Relaxed structures from a DFT study of these cases:
- interstitial P in TaN (P-6m2); P takes a site of N and pushes that atom out
- a neutral N vacancy in TaN (P-6m2)
- P trapped at a vacancy of N in TaN (P-6m2)
- a neutral Ta vacancy in TaN (P-6m2)
- P trapped at a vacancy of Ta in TaN (P-6m2)
- P migration by the interstitial mechanism in TaN (P-6m2); at rest P takes a site of N and pushes that atom out

They can include metastable forms, forms that only their symmetry keeps from distorting, and reference structures, such as a clean host or a free molecule. Many lattices were held, and may come from another functional. Learned potentials proposed many of the starting structures, and made any amorphous part.

A supercell (64 N, 1 P and 63 Ta atoms), relaxed in r2SCAN:
128
Lattice="0 0 -11.5559 5.8809 -10.1861 0 -5.8809 -10.1861 0" pbc="T T T"
P 0.002 -19.897 -11.555
N -0.001 -18.648 -10.077
N -1.475 -16.119 -10.118
N 1.473 -16.119 -10.118
N -2.943 -13.58 -10.119
N -0.001 -13.578 -10.117
N 2.941 -13.58 -10.119
N -1.474 -11.028 -10.122
N 1.472 -11.028 -10.122
N -2.945 -8.485 -10.119
N -0.001 -8.485 -10.115
N 2.943 -8.486 -10.119
N -1.468 -5.936 -10.115
N 1.467 -5.935 -10.115
N -0.001 -3.382 -10.12
N -4.324 -11.085 -10.008
N 4.322 -11.085 -10.008
Ta -0.001 -15.279 -8.667
Ta -4.398 -12.734 -8.661
Ta -1.466 -12.734 -8.667
Ta 1.464 -12.734 -8.667
Ta 4.397 -12.734 -8.661
Ta -2.934 -10.197 -8.66
Ta -0.001 -10.184 -8.669
Ta 2.932 -10.196 -8.661
Ta -4.41 -7.637 -8.663
Ta -1.47 -7.637 -8.667
Ta 1.469 -7.637 -8.667
Ta 4.409 -7.637 -8.663
Ta -2.941 -5.092 -8.667
Ta -0.001 -5.091 -8.667
Ta 2.939 -5.092 -8.667
Ta -0.001 -0.027 -8.699
N -0.001 -18.683 -7.23
N -1.47 -16.129 -7.223
N 1.469 -16.129 -7.223
N -2.938 -13.585 -7.22
N -0.001 -13.584 -7.223
N 2.936 -13.585 -7.22
N -4.41 -11.04 -7.222
N -1.468 -11.036 -7.22
N 1.466 -11.036 -7.22
N 4.408 -11.04 -7.222
N -2.941 -8.487 -7.221
N -0.001 -8.487 -7.225
N 2.939 -8.487 -7.221
N -1.471 -5.942 -7.224
N 1.47 -5.942 -7.224
N -0.001 -3.4 -7.217
Ta -0.001 -15.281 -5.778
Ta 2.938 -15.28 -5.778
Ta -1.47 -12.734 -5.778
Ta 1.468 -12.734 -5.778
Ta -2.941 -10.186 -5.778
Ta -0.001 -10.186 -5.778
Ta 2.939 -10.186 -5.778
Ta -4.413 -7.644 -5.778
Ta -1.472 -7.639 -5.778
Ta 1.47 -7.639 -5.778
Ta 4.411 -7.644 -5.778
Ta -0.001 -5.093 -5.778
Ta 2.942 -5.094 -5.778
Ta -1.471 -2.551 -5.778
Ta 1.469 -2.551 -5.778
Ta -0.001 -0.004 -5.778
N -0.001 -18.683 -4.326
N -1.47 -16.129 -4.333
N 1.469 -16.129 -4.333
N -2.938 -13.585 -4.336
N -0.001 -13.584 -4.333
N 2.936 -13.585 -4.336
N -4.41 -11.04 -4.335
N -1.468 -11.036 -4.336
N 1.467 -11.036 -4.336
N 4.408 -11.04 -4.335
N -2.941 -8.487 -4.335
N -0.001 -8.487 -4.331
N 2.939 -8.487 -4.335
N -1.471 -5.942 -4.332
N 1.47 -5.942 -4.332
N -0.001 -3.4 -4.339
Ta -0.001 -15.279 -2.889
Ta -4.398 -12.734 -2.895
Ta -1.466 -12.734 -2.889
Ta 1.464 -12.734 -2.889
Ta 4.397 -12.734 -2.895
Ta -2.934 -10.197 -2.896
Ta -0.001 -10.184 -2.887
Ta 2.932 -10.196 -2.896
Ta -4.41 -7.637 -2.893
Ta -1.47 -7.637 -2.889
Ta 1.469 -7.637 -2.889
Ta 4.409 -7.637 -2.893
Ta -2.941 -5.092 -2.889
Ta -0.001 -5.091 -2.889
Ta 2.939 -5.092 -2.889
Ta -0.001 -0.027 -2.857
N -0.001 -18.648 -1.48
N -4.324 -11.085 -1.548
N 4.322 -11.085 -1.548
N -1.475 -16.119 -1.438
N 1.474 -16.119 -1.438
N -2.943 -13.58 -1.437
N -0.001 -13.578 -1.439
N 2.941 -13.58 -1.437
N -1.474 -11.028 -1.434
N 1.472 -11.028 -1.434
N -2.945 -8.486 -1.437
N -0.001 -8.485 -1.441
N 2.943 -8.486 -1.437
N -1.468 -5.936 -1.441
N 1.467 -5.935 -1.441
N -0.001 -3.382 -1.436
Ta -1.49 -17.787 0
Ta 1.489 -17.787 0
Ta -0.001 -15.267 0
Ta 2.95 -15.26 0
Ta -4.42 -12.68 0
Ta -1.476 -12.723 0
Ta 1.475 -12.723 0
Ta 4.418 -12.679 0
Ta -2.993 -10.187 0
Ta -0.001 -10.181 0
Ta 2.991 -10.187 0
Ta -1.472 -7.637 0
Ta 1.47 -7.637 0
Ta -0.001 -5.073 0
Ta 2.929 -5.074 0
